Simulation summary

Crystal	Space group	Case	Functional	Remark	Result
Ta4V6GeSi	P-3m1	+2% biaxial strain in (0001), no Poisson relaxation	SCAN	-	calculated band gap 0.0 eV
BaSr2CaS4	Cmmm	-2% equibiaxial strain in (001)	DFT-r2SCAN	doubtful	electron effective mass 0.43 m_e
KZnN3O6	R3	constrained to the KCdN3O6 lattice	SevenNet-l3i5 (machine-learned potential)	doubtful: a control may not isolate what it is meant to, or may not be quite as described	elastic constant C44 2.85 GPa
Na2YSbTe4	P2/m	-	vdW-DF-C09	doubtful: it includes the strain energy of another functional's geometry	formation energy -0.9 eV/atom
BeHg3STe3	Pmm2	-	DFT-HSE06	doubtful: it includes the strain energy of another functional's geometry	formation energy -0.3 eV/atom
Zr4Co3NiSi4	I-42m	-	DFT-r2SCAN	-	density of states within about 0.4 eV of the Fermi level 0.821 states/eV per atom; spin polarisation near the Fermi level -45.35 %; largest spin moment on one atom 0.800 μB
CaPbTe2	P4/mmm	constrained to the CaSnTe2 lattice	DFT-r2SCAN	-	elastic constant C33 112.9 GPa; elastic constant C44 14.99 GPa; Poisson's ratio (Hill average) 0.267; longitudinal speed of sound in a polycrystal 3.617 km/s; transverse speed of sound in a polycrystal 2.041 km/s; elastic Debye temperature 211.3 K
Ti15In6Bi2As	Fmmm	-	rev-vdW-DF2	doubtful: it includes the strain energy of another functional's geometry	formation energy -0.2 eV/atom
CdCoO2	P4/mmm	-	MACE-MPA-0 (machine-learned potential)	-	shear modulus (Hill average) 70.94 GPa; Young's modulus (Hill average) 185.9 GPa; elastic constant C11 267.8 GPa; elastic constant C12 98.36 GPa; elastic constant C13 118.4 GPa; elastic constant C33 262.3 GPa
CdHg2Zn3Se6	Pmm2	-	vdW-DF-cx	doubtful: it includes the strain energy of another functional's geometry	formation energy -0.5 eV/atom
beta-SrGeP2O8	-	+2.4% equibiaxial strain in (001)	DFT-PBEsol	-	calculated band gap 3.9 eV
Ti2WCu6	P6/mmm	-	DFT-r2SCAN	-	density 9.429 g/cm³; mean distance to the nearest neighbour 2.460 Å; lattice constant a 7.297 Å; lattice constant c 2.524 Å; mean distance from the W site to its 14 nearest neighbours 2.706 Å